Calculated properties

W(NtBu)2(NMe2)2 adsorbed on fluorinated wurtzite ZnO(10-10), with 11.9 F per nm², coverage 0.50 per nm², intact by ωB97M-V//r²SCAN+rVV10 (remark: not checked against measurements; the surface is metastable, as it has a lower form; a bond of the surface opens) => adsorption energy E_ads (negative = exothermic) -2.41 eV
zinc-blende SiGe (F-43m), Ni on Si's site, an ordered alloy, charge +1, spin 1/2, about C3v symmetry, nucleus: Ge with 1 Ni at 2.31 Å and 3 Si at 2.41 Å, 2.31 Å from the atom with the most spin by DFT-HSE06 (remark: sensitive to the k-mesh; rough, as it's sensitive to the k-mesh; the isotropic part lacks core polarization) => ⁷³Ge isotropic HF parameter a -72.2 MHz, uniaxial part (A∥ − A_iso)/2 of the Ge-73 hyperfine tensor -9.29 MHz
pristine Rh(111), ordered monolayer of the thiol C6H5F9S (R-SH → RS* + ½ H2, R = 1H,1H,2H,2H-perfluorohexyl), 2.3 molecules per nm², 1 per cell by rev-vdW-DF2 (remark: not checked against measurements) => energy of reaction per attached molecule starting from the unfunctionalised substrate and the gas (negative if downhill) -2.31 eV, grafting energy per unit area from the vapour onto the ungrafted surface (negative = favourable) -5.3 eV/nm², Φ_bare 5.46 eV
β-Si3N4(0001) with 6.0 NH2 and 6.0 NH per nm², reaction N-AlMeCl* + N2H4 → N-AlCl(NHNH2)* + CH4 (co-reactant's ligand exchange; following N-H* + AlMe2Cl → N-AlMeCl* + CH4; the grafted Al is bonded to one N and two NH2 of the surface), 1.50 nm² cell by r²SCAN+rVV10 (remark: not checked against measurements) => adsorption energy prior to reaction (negative values indicate binding) -0.59 eV, reaction energy from separated reactants to separated products -0.73 eV, reaction energy from separated reactants to separated products at the most favorable site found -1.10 eV, reaction energy ΔEr before product desorption, referenced to the separated reactants -0.91 eV, energy of desorption of the volatile reaction product 0.18 eV